Simulation summary

ordered Cd0.8Zn0.2S0.6Se0.4 in Cm, #8, (010) slab, 4.1 Å thick layer
functional: vdW-DF-cx
remark: doubtful: it includes the strain energy of another functional's geometry
specific surface energy: 0.46 J/m²

ordered Cd0.4Hg0.4Zn0.2Se in I-4m2, #119, (100) slab, 4.2 Å thick layer
functional: PBEsol
specific surface energy: 0.24 J/m²

KO in Cmce, #64, (110) slab, 9.6 Å thick layer
functional: PBEsol
specific surface energy: 0.37 J/m²

MgSi2O5 in Cmcm, #63, (001) slab, 4.8 Å thick layer
functional: r²SCAN
specific surface energy: 0.99 J/m²

Y3Ru2Au in P4/mmm, (110) surface, 9.6 Å film
functional: LDA
remark: doubtful: it includes the strain energy of another functional's geometry
specific surface energy: 1.74 J/m²

MgScCu2Ga2 in P-3m1, (11-20) surface, 8.5 Å film
functional: PBEsol
specific surface energy: 1.49 J/m²

BaAgF6 in R-3m, #166, (11-20) slab, 7.5 Å thick layer
functional: r²SCAN
specific surface energy: 0.20 J/m²

Ag2MnCr2S6 in C2/m, #12, (010) slab, 15.4 Å thick layer
functional: r²SCAN
specific surface energy: 0.69 J/m²

Pd2Ni in I4/mmm, #139, (001) slab, 21.8 Å thick layer
functional: PBEsol
specific surface energy: 1.81 J/m²

AlVO4 in Cmcm, #63, (110) slab, 13.6 Å thick layer
functional: PET-OMat-S (machine-learned potential)
specific surface energy: 1.27 J/m²

Sc3RuRh2Ga3 in P-62m, #189, (10-10) slab, 12.6 Å thick layer
functional: r2SCAN+SOC
remark: doubtful: it includes the strain energy of another functional's geometry
specific surface energy: 1.75 J/m²

YSc5P6 in C2/m, #12, (010) slab, 16.9 Å thick layer
functional: PBEsol
specific surface energy: 1.72 J/m²

LaCoPO in P4/nmm, #129, (100) slab, 9.7 Å thick layer
functional: MS0
remark: doubtful: it includes the strain energy of another functional's geometry
specific surface energy: 1.02 J/m²

Ni4Al in I4/m, #87, (001) slab, 7.1 Å thick layer
functional: rVV10
remark: doubtful: it includes the strain energy of another functional's geometry
specific surface energy: 2.38 J/m²

CoSn4 in I4_1/acd, #142, (001) slab, 5.8 Å thick layer
functional: r²SCAN
specific surface energy: 0.59 J/m²

Mg2LaPd in Cmcm, #63, (001) slab, 12.4 Å thick layer
functional: r²SCAN
specific surface energy: 0.96 J/m²